Q: What does r2SCAN+rVV10//rev-vdW-DF2 give for the bond scission of adsorbed AlI$_3$ that gives AlI$_2$* and I* on molybdenum (111) (remark: this method puts whole depositions too far uphill)?
A: The ΔE of reaction with adsorbates at infinite separation is -0.71 eV.

Q: What does optB88-vdW//rev-vdW-DF2 give for the reaction SiF2* → SiF* + F* on Ru/Si-terminated CsCl-type RuSi(110) (remark: not checked against measurements)?
A: The ΔE of reaction with adsorbates at infinite separation is 0.72 eV.

Task: estimate the r2SCAN+rVV10 result for the reaction W(CO)5* → W(CO)4* + CO* (further dissociation; following W(CO)6 → W(CO)5* + CO*; the grafted W is bonded to four Ru of the surface) on bare Ru(0001) facet (slab model with a 1.01 nm² lateral cell) (remark: not checked against measurements; the initial surface has a lower form).
Answer: Δ$_r$E -0.33 eV

Q: What does rev-vdW-DF2 give for the surface reaction AlCl(ads) → Al(ads) + Cl(ads) on Rh(211) (remark: this method puts whole depositions too far uphill)?
A: The ΔE of reaction with adsorbates at infinite separation is -0.08 eV.

Q: What does RPBE//r2SCAN+rVV10 give for the reaction O-MoCl2(OH)2* + H2O → O-MoCl(OH)3* + HCl (co-reactant's ligand exchange; following O-H* + MoCl5 → O-MoCl4* + HCl and then O-MoCl4* + H2O → O-MoCl3(OH)* + HCl and then O-MoCl3(OH)* + H2O → O-MoCl2(OH)2* + HCl; the grafted Mo is bonded to one O of the surface) on hydroxylated (101) surface of α-cristobalite SiO$_2$, 4.9 OH nm⁻², all single silanols (slab model with a 1.63 nm² lateral cell) (remark: not checked against measurements; other bonds change too)?
A: The reaction energy ΔE, separated reactants → separated products is 0.10 eV, the energy of the adsorbed products relative to the separated reactants, before desorption is 0.11 eV and the ΔE$_{des}$ of the gaseous product is -0.01 eV.

Q: What does rev-vdW-DF2 give for the surface reaction Ni(cyclo[CCHCHCHCH])(ads) → Ni(ads) + cyclo[CCHCHCHCH](ads) on NiSi$_2$(111) (Si termination) (remark: this method puts whole depositions too far uphill)?
A: The ΔE of reaction with adsorbates at infinite separation is 0.24 eV.

Q: What does rev-vdW-DF2 give for breakdown of SiBr$_3$CH$_3$ already adsorbed on tungsten (110) into SiBr$_3$* and CH$_3$* (remark: not checked against measurements)?
A: The ΔE of reaction with adsorbates at infinite separation is -1.71 eV.

Task: estimate the optB88-vdW//r2SCAN+rVV10 result for the reaction Si-H* + BuSH → Si-SBu* + H2 (BuSH = butanethiol) on 4H-SiC(0001) slab with every top-layer silicon atom terminated by one hydrogen atom (0.98 nm² of surface per supercell) (remark: not checked against measurements; on the hexagonally stacked one of this polytype's two terraces).
Answer: ΔE$_{rxn}$ (separated reactants → adsorbed products) -0.65 eV, overall reaction energy, separated reactants to separated products -0.58 eV and gaseous product desorption energy 0.07 eV

Q: What does r2SCAN+rVV10 give for the reaction [C5H7O2]* + Hf(OiPr)4 → OiPr* + [C5H7O2]Hf(OiPr)3* (Hf(OiPr)4 = tetraisopropoxohafnium) at a full inhibitor layer of acetylacetone (enol) (bound by Hacac → C5H7O2* + ½ H2; 2.7 per nm²) on Cu (111), bare (1.48 nm² of surface per supercell) (remark: not checked against measurements; a product has no bond to the surface, and might desorb)?
A: The ΔE$_{rxn}$ (separated reactants → adsorbed products) is -1.07 eV.

Task: estimate the RPBE//rev-vdW-DF2 result for CCHCHC(C)C* → CCHCHCC* + C* on Ir(211) (remark: not checked against measurements).
Answer: ΔE of reaction with adsorbates at infinite separation -0.02 eV

Task: estimate the rev-vdW-DF2//r2SCAN+rVV10 result for the reaction O-H* + HfCpCl3 → O-Hf(C5H5)Cl2* + HCl (HfCpCl3 = trichloro(cyclopentadienyl)hafnium) on TiN(111) capped by 1 ML O in the next-layer N positions, with one in three O bearing H (0.93 nm² of surface per supercell) (remark: not checked against measurements; other bonds change too).
Answer: ΔE$_{rxn}$ (separated reactants → adsorbed products) -1.00 eV, overall reaction energy, separated reactants to separated products -0.66 eV and gaseous product desorption energy 0.34 eV